Simulation summary

rhombohedral AlIn4As4Sb (R3m), +1.5% shear strain between [1-100] and [11-20] by HSE06 -> calculated energy band gap 0.47 eV